Simulation summary

KI (potassium iodide) (Fm-3m)
functional: optB88-vdW
directionally averaged hole effective mass (harmonic mean): 0.956 m₀

NbTaTe8 (P422)
functional: MACE-MPA-0 (machine-learned potential)
remark: without LO-TO splitting
highest Γ-point phonon frequency: 189 1/cm

ReAsBr (P-6m2)
functional: r²SCAN
near-Fermi-level density of states (DOS, window half-width ≈ 0.2 eV): 0.870 states/eV per atom

cubic lanthanum aluminate (Pm-3m), +2.4% biaxial strain parallel to (111)
functional: GGA-PBEsol
remark: doubtful
directionally averaged hole effective mass (harmonic mean): 0.907 m₀